DFT results

When SrSn4 (Cmcm) is calculated with DFT-r2SCAN, the share of sunlight that a flat surface absorbs is 24 %, the plasmonic quality −ε1/ε2 at 350 nm is 1.14, the reflectance at 350 nm is 69 %, the transmittance of daylight through a film 10 nm thick is 21 % and the contrast of the reflectance between polarisations at 350 nm is 12 points.
When rutile palladium dioxide is calculated with DFT-r2SCAN, the energy of formation is -0.40 eV per atom.
When orthorhombic NaLiZnCl4 (Pna2_1, no. 33) is calculated with r²SCAN+rVV10, the volume is 24.5 Å³ per atom.
When triclinic Li2WO5H2 (P1, no. 1) is calculated with a learned potential, harmonic, on a structure that the potential relaxed and DFT didn't, the lowest optical phonon at Γ (negative if imaginary) by a learned potential is 92 cm⁻¹, the highest phonon at Γ without the LO shift by a learned potential is 3786 cm⁻¹, the lowest phonon among the waves that double the cell (negative if imaginary) by a learned potential is 25 cm⁻¹, the most imaginary phonon (negative, or 0 if there is none) by a learned potential is 0 cm⁻¹, the top of the phonon spectrum by a learned potential is 3794 cm⁻¹ and the mean phonon frequency by a learned potential is 654 cm⁻¹.
We ran r²SCAN+rVV10 on monoclinic BiSbO3 (P2_1/m, no. 11) (remark: without LO-TO splitting) and found that its top optical phonon is 659 cm⁻¹.
We ran DFT-HSE06 on sodalite (Na4Al3Si3O12Cl) and found that its calculated least direct gap is 6.51 eV.
We ran r²SCAN+rVV10 on monoclinic La2O(IO3)(IO4) (Pc, no. 7) and found that its net moment is 0.00 μB per atom.
We ran DFT-r2SCAN on monoclinic Zn2GaSbN4 (Pc, no. 7) and found that its time between a hot electron's emissions of polar phonons is 17.9 fs, its cooling rate of a hot electron by polar phonons is 4.234 eV/ps, its mass of a hot electron is 0.153 mₑ, its time between a hot hole's emissions of polar phonons is 6.5 fs, its cooling rate of a hot hole by polar phonons is 11.582 eV/ps and its mass of a hot hole is 1.555 mₑ.
We ran DFT-r2SCAN on trigonal K2Lu3Zn5Ge5 (P3m1, no. 156) and found that its energy of formation is -0.46 eV per atom.
We ran DFT-r2SCAN on rhombohedral CdAlSbTe (R3m, no. 160) and found that its electronic permittivity is 9.03, its lowest optical vibration at Γ is 39 cm⁻¹ and its highest vibration at Γ, with the longitudinal shift is 318 cm⁻¹.
When trigonal PdTeSe (P3m1, no. 156) is calculated with phonons alone in r²SCAN, at 300 K, the mean free path of electrons at 300 K in r2SCAN is 6.6 nm.
When chromatite (calcium chromate) is calculated with DFT-HSE06, the calculated least direct gap is 3.68 eV.
When orthorhombic titanium nitride fluoride (TiNF) (Pmmn, no. 59) is calculated with r²SCAN+rVV10, the volume is 11.4 Å³ per atom.
When ZnSe7 (C2) is calculated with r²SCAN+rVV10, the energy of formation is -0.14 eV per atom.
When α-beryllium bromide is calculated with G0W0 with spin-orbit coupling, the calculated band gap is 8.01 eV.
We ran DFT-PBEsol on tetragonal Pd6Zn2SiP (P4mm, no. 99) (wavelength: 532, thickness: 10) and found that its least plasma energy over polarisations is 4.90 eV, its reflectance at 532 nm is 53 %, its plasmonic quality −ε1/ε2 at 532 nm is 0.31, its lightness L* is 79, its redness a* is 1 and its yellowness b* is 12.
We ran DFT-r2SCAN on Li2SrGeS4 (I-42m) and found that its net moment is 0.00 μB per atom.
When monoclinic Ba3ZrO5 (C2/c, no. 15) is calculated with DFT-r2SCAN, the volume is 18.1 Å³ per atom.
When monoclinic lanthanum sulfide bromide (LaSBr) (P2_1/c, no. 14) is calculated with DFT-r2SCAN, the static permittivity is 11.9.
When monoclinic ZrSe2Cl2 (C2/m, no. 12) is calculated with G0W0 with spin-orbit coupling, the calculated band gap is 2.17 eV.
When tetragonal CsCdP (P4/nmm, no. 129) is calculated with r²SCAN+rVV10, the volume is 29.1 Å³ per atom.
We ran DFT-r2SCAN on rhombohedral molybdenum trioxide (MoO3) (R-3c, no. 167) and found that its density is 4.69 g/cm³ and its energy above competing phases is 108 meV/atom. Experiment gives MoO3 (orthorhombic, Pnma) a density of 4.692 g/cm³.
When alpha-LiAlO2 (R-3m) (gap: HSE06, wavelength: 589, thickness: 500) is calculated with an independent-particle absorption spectrum (r²SCAN, shifted to HSE06's gap), the Abbe number is 88.7.
When HgGaBSe4 (I-4) is calculated with G0W0 from r²SCAN, the least direct gap by G0W0 from r2SCAN is 2.36 eV and the excess of the least direct gap over the band gap by G0W0 from r2SCAN is 0.00 eV.